First-principles data

Crystal & System & Theory & Remark & Result \\
\hline
amorphous HfO2 surface with an OH density of 6.7 nm⁻² & reaction O-H* + AlMe2(OiPr) → O-AlMe(OiPr)* + CH4 (AlMe2(OiPr) = isopropoxodimethylaluminium), in-plane cell area 1.19 nm² & ωB97M-V//r2SCAN+rVV10 & not checked against measurements; one patch of a glass that a learned potential made & reaction energy from the separated reactants to the adsorbed products -3.55 eV; ΔE_rxn (separated reactants → separated products) -3.21 eV; ΔE, separated reactants → separated products, annealed surface -3.50 eV; byproduct desorption energy, E_des 0.34 eV \\
SiH3SiH2(ads) → SiH3(ads) + SiH2(ads) on Mo(110) & - & rev-vdW-DF2 & not checked against measurements & reaction energy at infinite separation of the adsorbed species -1.67 eV \\
the reaction Ni(tmeda)Cl2* + AlI3* → Ni(tmeda)Cl* + AlClI3* on Al/Ni-terminated NiAl(110) & tmeda: tetramethylethylenediamine & optB88-vdW//rev-vdW-DF2 & this method puts whole depositions too far uphill; an adsorbate has partly split & reaction energy at infinite separation of the adsorbed species -1.25 eV \\
SiOCH, modeled as methylated amorphous SiO2 with 2.8 Si-CH3 and 1.4 OH per nm² & reaction C-H* + RuO4 → C-(RuO4·H)* at a full inhibitor layer of (dimethylamino)dimethyl(octyl)silane (bound by SiMe2(nOct)(NMe2) + H* → SiC10H23* + C2H7N; 0.7 per nm²), in-plane cell area 1.45 nm² & r2SCAN+rVV10 & not checked against measurements; one patch of a glass that a learned potential made; the slab may have a lower form & reaction energy from the separated reactants to the adsorbed products -0.91 eV \\